Simulation summary

When the Ga_Sn-Ga_Sn associate in rutile stannic oxide (P42/mnm) (charge -1, spin 1/2, about Cs symmetry, nucleus: Ga with 6 O at 1.94 to 2.17 Å, part of the defect, 2.17 Å from the atom with the most spin) is calculated with r2SCAN on HSE06 geometries (remark: the isotropic part lacks core polarization; in a test radical the isotropic part was over 25% off the all-electron value), the Fermi contact term for ⁶⁹Ga is -38.1 MHz and the axial hyperfine coupling constant b of ⁶⁹Ga (with A∥ = a + 2b) is -0.84 MHz.

When an Ga atom dissolved interstitially in amorphous ZrO2 (+3 charge state, Fermi level at the middle of the gap, averaged over supercells using the most stable site in each) is calculated with DD-PBE0 on r2SCAN geometries (remark: not checked against measurements; a learned potential made the glass), the solution energy relative to a free Ga atom is -4.74 eV.

When an In atom (bonded to 6 O; to 5 O without the defect; 2.79 Å from the defect) at interstitial H (charge -1; as a hydroxyl; nearest metals Zn at 2.4 Å, In at 2.7 Å, In at 2.8 Å, In at 2.8 Å and Ga at 3.4 Å) in amorphous mixed oxide of indium, gallium and zinc in the atomic proportions 4:2:3 is calculated with HSE06 on r2SCAN geometries (remark: such values missed their lab check, which had only other elements; a learned potential made the glass; it may ionize in a larger cell; metals trap two of the electrons, and in HSE06 such forms are almost never as stable as charge +1; includes a lasting rearrangement of the glass), the ¹¹⁵In nuclear quadrupole coupling constant (C_Q) is -295 MHz.

When a shorted capacitor of polar (Pca21) ZrO2 (001) between Mo(110) electrodes (8 cation planes thick, bcc Mo strained to fit the film, abrupt single-domain model, polarization counted from cubic fluorite, with 1 O removed for each outermost cation at its top interface, polarized toward the top interface) is calculated with RPBE on r2SCAN+rVV10 geometries (remark: not checked against measurements; an energy is sensitive to the k-mesh; includes any change in the interface's reconstruction), the reduction energy of the stoichiometric interface (relative to O2 at 0 K, uncorrected) is 3.92 eV per O removed.

When Os_Ti in tetragonal strontium titanium oxide (I4/mcm) (total magnetic moment 3 μB for q = +1 and 2 μB for q = 0) is calculated with r²SCAN (remark: depends on the cell's size; may include a distortion of the host itself; such values missed their lab check), the ΔE_rel at q = +1, initial geometry q = 0 is 0.67 eV, the S (q = +1, from the q = 0 geometry) is 15, the effective vibrational energy ħΩ of the charge +1 state along the +1/0 configuration coordinate is 30 meV, the ΔE_rel at q = 0, initial geometry q = +1 is 0.59 eV, the S (q = 0, from the q = +1 geometry) is 13 and the effective vibrational energy ħΩ of the charge 0 state along the +1/0 configuration coordinate is 29 meV.

We ran r2SCAN+rVV10//rev-vdW-DF2 on the reaction Si3H8* → SiH3SiHSiH3* + H* on Si-terminated NiSi2(111) precovered with 1.7 PF3 per nm² (1.15 nm² cell) (remark: the same calculation in rev-vdW-DF2 missed its lab check on clean surfaces' barriers; an adsorbed state may be short-lived) and found that its reverse activation energy relative to the separately adsorbed products is 1.64 eV.

When adsorbed CHOH → adsorbed HCO + adsorbed H on θ-CuAl2(101) with Al/Cu termination is calculated with rev-vdW-DF2 (remark: this method missed its lab check), the forward activation barrier from the adsorbed reactant is 0.66 eV.

When the reaction SiH3* → SiH2* + H* on Si-terminated IrSi(011) (axes b < a < c) precovered with 15.3 Si per nm² (1.57 nm² cell) is calculated with harmonic transition-state theory on rev-vdW-DF2 (remark: this method missed its lab check on clean surfaces' barriers; the surface itself rearranges; the layer is metastable), the log10 of the backward rate constant in site⁻¹ s⁻¹ at 300 °C and unit coverages is 1.1.

When the aq. reaction producing PH3 + AlCl(OH)2(H2O) from HCl + Al(OH)2(PH2)(H2O) (undissociated species, c = 1 mol/L, pure H2O as implicit solvent only) is calculated with r2SCAN-D4/SMD//B3LYP-D4 (remark: checked against only a few measurements), the ΔG at 25 °C is -129.9 kJ mol⁻¹.

We ran harmonic transition-state theory on optB88-vdW//rev-vdW-DF2 on the reaction SiH4* → SiH3* + H* on Ni/Si-terminated NiSi(111) precovered with 1.9 dmap per nm² (1.54 nm² cell, dmap: 1-dimethylamino-2-propoxide) (remark: the same calculation in rev-vdW-DF2 missed its lab check on clean surfaces' barriers; the layer rearranges into a lower form than its reference; the layer has a lower arrangement that the search missed) and found that its log10 of the backward rate constant in site⁻¹ s⁻¹ at 300 °C and unit coverages is -0.8.

We ran LDA on r2SCAN+rVV10 geometries on a shorted capacitor of polar (Pca21) Hf0.5Zr0.5O2 (001) between Ti-ended TiN(111) electrodes (8 cation planes thick, ordered alloy, rock-salt TiN strained to fit the film, abrupt single-domain model, polarization counted from cubic fluorite, with 1 O removed for each outermost cation at its top interface, polarized away from the top interface) (remark: the same calculation in HSE06 missed its lab check; the film became distorted at an interface) and found that its n-type Schottky barrier with polarisation pointing towards the interface is 0.33 eV.

When amorphous NbN with one Nb atom replaced by Au (arithmetic mean over sites) is calculated with RPBE on r2SCAN geometries (remark: not checked against measurements; a learned potential made the glass; only 1 site gave a value; sites were chosen for an easy hop of the host's atom), the E_m into a neighbouring V_Nb is 0.23 eV.

When an In atom (bonded to 5 O at 2.01 to 2.51 Å) in amorphous ternary oxide containing indium and gallium in a mole ratio of 1 to 1 (defect-free, melt-quenched sample 6) is calculated with r²SCAN (remark: such values missed their lab check, which had only other elements; a learned potential made the glass), the ¹¹⁵In nuclear quadrupole coupling constant (C_Q) is -251 MHz and the quadrupole asymmetry parameter η is 0.70.

When the Ta_Zr-Cl_O associate in m-zirconium oxide (charge +1, spin 1/2, on the O site with 3 Zr at a mean 2.09 Å, about C1 symmetry, nucleus: Zr with 7 O at 2.05 to 2.26 Å, 3.49 Å from the atom with the most spin) is calculated with r2SCAN on HSE06 geometries (remark: hardly checked against measurements for such a metal; the isotropic part lacks core polarization; in a test radical the isotropic part was over 25% off the all-electron value), the axial hyperfine parameter b of ⁹¹Zr (defined by A∥ = a + 2b) is 0.57 MHz.

When the reaction Ti(CH3)2Cp2* + H* → Ti(CH3)2(Cp)* + CpH* on Si/Ti-terminated Ti5Si3(0001) is calculated with r2SCAN+rVV10//rev-vdW-DF2 (remark: this method puts whole depositions too far uphill; run without spin, with rev-vdW-DF2's change with spin added; the program warned about an electronic state), the ΔE_rxn (species adsorbed separately) is -1.02 eV.

When a Ti atom (bonded to 4 O at 1.82 to 2.06 Å and 1 N at 1.95 Å; bonded to the added O; 1.9 Å into the amorphous Ta2O5 from the electrode's outer plane) at interstitial O (1.8 Å into the amorphous Ta2O5 from the electrode's outer plane) in a stack of amorphous Ta2O5 capacitor with TiN(001) electrodes and 5.2 excess O atoms per nm² is calculated with LAK ΔSCF on r2SCAN geometries (remark: atoms' shifts narrowly missed their lab check; one small model of the interface; includes a wider rearrangement of the stack; atoms move off their sites; a final state screened by an electron from the metal, up to 1 eV under the poorly screened one), the Ti 2p chemical shift relative to the same atom in the absence of the defect is 0.47 eV.